Mn2PtIn in F-43m, no. 216 was studied in GGA-PBEsol, where its D(E) averaged from about 0.2 eV below to about 0.2 eV above EF equals 0.542 states/eV per atom, its Fermi velocity averaged over the Fermi surface equals 3.971 10⁵ m/s, its spin polarization near the Fermi level equals -16.50 % and its largest atomic spin magnetic moment equals 3.596 μ_B.
Within GGA-PBEsol, Cr3As2O8 in P-1 (remark: not the ground state) is found to have a net magnetization of 0.92 Bohr magnetons per atom.
Au2In2Sb in P-3m1, no. 164 ((0001)-plane biaxial strain: +2%) was studied in HSE06 hybrid DFT, where its D(E) averaged from about 0.2 eV below to about 0.2 eV above EF equals 0.337 states/eV per atom.
LaCuSb2O7Cl in P4/mmm, no. 123 (external pressure of 6 GPa) was studied in MS0, where its calculated bandgap equals 0.00 eV.
Mg2Zr2Sc in I4/mmm, no. 139 was studied in optPBE-vdW, where its D(E) averaged from about 0.2 eV below to about 0.2 eV above EF equals 0.906 states/eV per atom.
Within r2SCAN meta-GGA, Ta2W5 in C2/m (+3% biaxial strain in the (001) plane) is found to have a mean atomic volume of 17.0 Å³/atom.
PbAs in P-3m1, no. 164 was studied in vdW-DF-cx (remark: doubtful: it includes the strain energy of another functional's geometry), where its relative energy E_rel (reference: C2/m structure) equals 119.6 meV per atom.
Na4TeO5 in I4, no. 79 ((110)-plane biaxial strain: +0.5%) was studied in TPSSh, where its calculated lowest direct bandgap equals 3.214 eV.
La3Cu in Pnma, no. 62 was studied in BEEF-vdW, where its D(E) averaged from about 0.4 eV below to about 0.4 eV above EF equals 1.415 states/eV per atom.
Within HSE06 hybrid DFT, α-Zn3P2 in P42/nmc is found to have a calculated lowest direct bandgap of 1.205 eV. In the lab, Zn3P2 (P42/nmc) shows a band gap of 1.5 eV (tetragonal, direct).
VFeCoGa in F-43m was studied in DFT-LDA, where its mean atomic volume equals 11.1 Å³/atom.
Within PBE0, Cs2RbTl3I6 in C2/m (-2.4% biaxial strain in the (001) plane) is found to have a calculated bandgap of 4.60 eV.
Within PET-OMat-S (machine-learned potential), HgCd5S2Te4 in P3m1, no. 156 is found to have an E_form of -0.42 eV atom⁻¹.
Within PBEsol+U, EuPt4Ag in F-43m (remark: not the ground state) is found to have a calculated bandgap of 0.00 eV.
HfTi2PdNi3P4 in Pm, no. 6 (lattice fixed to that of HfTi2PdNi3As4) was studied in r2SCAN meta-GGA, where its average nearest-neighbour interatomic distance equals 2.408 angstrom and its average first-shell bond length around the P site equals 2.512 angstrom.
Cd4SnTe5 in I4/mmm, no. 139 was studied in rMGGAC, where its D(E) averaged from about 0.2 eV below to about 0.2 eV above EF equals 0.177 states/eV per atom.